Simulation summary

formula  symmetry  theory  result
PbCdOCl2  P21/c  DFT (r2SCAN)  mean Bader charge (Pb) 1.35 e; mean Bader charge (Cd) 1.24 e; mean Bader charge (O) -1.22 e; mean Bader charge (Cl) -0.68 e
ordered Ta₀.₅Nb₀.₅Pt₇  P4/mmm  DFT (r2SCAN)  mean Bader charge (Ta) 1.90 e; mean Bader charge (Nb) 1.76 e; mean Bader charge (Pt) -0.26 e
Th6RuSn2  P-62m  DFT (r2SCAN)  mean Bader charge (Th) 0.86 e; mean Bader charge (Ru) -1.95 e; mean Bader charge (Sn) -1.59 e
Sn₆Sb₂AsTe₃  C2/m  r2SCAN+rVV10  mean Bader charge (Sn) 0.57 e; mean Bader charge (Sb) -0.45 e; mean Bader charge (As) -0.82 e; mean Bader charge (Te) -0.57 e
ZnCO3  Pnma  DFT (r2SCAN)  mean Bader charge (Zn) 1.47 e; mean Bader charge (C) 2.38 e; mean Bader charge (O) -1.28 e
BaSr₂Ca₉  P4/mmm  DFT (r2SCAN)  mean Bader charge (Ba) 0.62 e; mean Bader charge (Sr) 0.88 e; mean Bader charge (Ca) -0.26 e
Mg₈IrAg₂  C2/m  DFT (r2SCAN)  mean Bader charge (Mg) 1.44 e; mean Bader charge (Ir) -5.34 e; mean Bader charge (Ag) -3.09 e
Na₂Y₂ZrSe₆  C2/m  r2SCAN+rVV10  mean Bader charge (Na) 0.86 e; mean Bader charge (Y) 1.95 e; mean Bader charge (Zr) 2.10 e; mean Bader charge (Se) -1.29 e
Pd6Si  Cmcm  DFT (r2SCAN)  mean Bader charge (Pd) -0.16 e; mean Bader charge (Si) 0.99 e
Y₃Au₇Ga₄  C2/m  DFT (r2SCAN)  mean Bader charge (Y) 1.81 e; mean Bader charge (Au) -0.93 e; mean Bader charge (Ga) 0.27 e
SrPdGa2Ge  Cmcm  DFT (r2SCAN)  mean Bader charge (Sr) 1.39 e; mean Bader charge (Pd) -0.89 e; mean Bader charge (Ga) 0.11 e; mean Bader charge (Ge) -0.73 e
YAg₃Ga  Pmmn  DFT (r2SCAN)  mean Bader charge (Y) 1.73 e; mean Bader charge (Ag) -0.53 e; mean Bader charge (Ga) -0.12 e
MgAu₅Bi  P4/mmm  DFT (r2SCAN)  mean Bader charge (Mg) 1.66 e; mean Bader charge (Au) -0.45 e; mean Bader charge (Bi) 0.61 e
CaPdF₆  R3̄m  DFT (r2SCAN)  mean Bader charge (Ca) 1.77 e; mean Bader charge (Pd) 1.89 e; mean Bader charge (F) -0.61 e
Rb2MnCl6  Fm-3m  r2SCAN+U+rVV10  mean Bader charge (Rb) 0.87 e; mean Bader charge (Mn) 1.66 e; mean Bader charge (Cl) -0.57 e
MnGaAlSe₄  I4̄  r2SCAN+rVV10  mean Bader charge (Mn) 1.13 e; mean Bader charge (Ga) 1.09 e; mean Bader charge (Al) 2.22 e; mean Bader charge (Se) -1.11 e
Hf₄C₃S  P6₃/mmc  DFT (r2SCAN)  mean Bader charge (Hf) 1.96 e; mean Bader charge (C) -2.15 e; mean Bader charge (S) -1.39 e
BaAl₃Ge  I4mm  DFT (r2SCAN)  mean Bader charge (Ba) 1.16 e; mean Bader charge (Al) 0.28 e; mean Bader charge (Ge) -2.00 e
ErRe₂  P6₃/mmc  DFT (r2SCAN)  mean Bader charge (Er) 1.52 e; mean Bader charge (Re) -0.76 e
Bi₆ZrO₁₂  R3̄  DFT (r2SCAN)  mean Bader charge (Bi) 2.02 e; mean Bader charge (Zr) 2.67 e; mean Bader charge (O) -1.23 e
MnRhSe₂  Pmm2  r2SCAN+rVV10  mean Bader charge (Mn) 0.99 e; mean Bader charge (Rh) -0.08 e; mean Bader charge (Se) -0.46 e
YBiTe₃  R3m  r2SCAN+rVV10  mean Bader charge (Y) 1.83 e; mean Bader charge (Bi) 0.78 e; mean Bader charge (Te) -0.87 e
NiGeF₆  P3̄1c  r2SCAN+U  mean Bader charge (Ni) 1.56 e; mean Bader charge (Ge) 2.82 e; mean Bader charge (F) -0.73 e
Fe5Co  Cmmm  DFT (r2SCAN)  mean Bader charge (Fe) 0.05 e; mean Bader charge (Co) -0.26 e
Tl5At2Br3  C2/m  r2SCAN+rVV10  mean Bader charge (Tl) 0.61 e; mean Bader charge (At) -0.53 e; mean Bader charge (Br) -0.66 e
C6H4CoN4O2  P212121  r2SCAN+rVV10  mean Bader charge (Co) 1.34 e; mean Bader charge (C) 0.46 e; mean Bader charge (O) -1.26 e; mean Bader charge (N) -0.51 e; mean Bader charge (H) 0.11 e
Hf₄Pt₃Au  Pm  DFT (r2SCAN)  mean Bader charge (Hf) 1.84 e; mean Bader charge (Pt) -1.91 e; mean Bader charge (Au) -1.63 e
Ti8Si  I4/mmm  DFT (r2SCAN)  mean Bader charge (Ti) 0.25 e; mean Bader charge (Si) -2.01 e
Sc₄PS₃  I4/mmm  DFT (r2SCAN)  mean Bader charge (Sc) 1.66 e; mean Bader charge (P) -1.94 e; mean Bader charge (S) -1.56 e
KLi3GeO4  P-1  DFT (r2SCAN)  mean Bader charge (K) 0.82 e; mean Bader charge (Li) 0.89 e; mean Bader charge (Ge) 2.36 e; mean Bader charge (O) -1.47 e
Li₂Ag₂Al  C2/m  DFT (r2SCAN)  mean Bader charge (Li) 0.85 e; mean Bader charge (Ag) -1.17 e; mean Bader charge (Al) 0.65 e
Sr2CuAg  Amm2  DFT (r2SCAN)  mean Bader charge (Sr) 1.25 e; mean Bader charge (Cu) -1.16 e; mean Bader charge (Ag) -1.35 e